First-principles data

formula, symmetry, system, functional, "mean lattice thermal conductivity at 334 K by the Boltzmann equation in r2SCAN, with one element's mass changed [W/(m K)]", "lattice thermal conductivity in its best direction at 334 K by the Boltzmann equation in r2SCAN, with one element's mass changed [W/(m K)]", "lattice thermal conductivity in its worst direction at 334 K by the Boltzmann equation in r2SCAN, with one element's mass changed [W/(m K)]", "ratio of the best direction's lattice thermal conductivity to the worst's at 334 K by the Boltzmann equation in r2SCAN, with one element's mass changed", "mean lattice thermal conductivity with one isotope of each element at 334 K by the Boltzmann equation in r2SCAN, with one element's mass changed [W/(m K)]", "mean width of the phonons, as a share of their frequency, at 334 K by the Boltzmann equation in r2SCAN, with one element's mass changed [%]"
yttrium molybdenum boride (YMoB4), Pbam, "temperature: 334, mass of: Mo, mass: 52.0", "Boltzmann equation in r²SCAN, with Mo's mass set to 52", 31.35, 35.27, 28.25, 1.25, 33.11, 0.40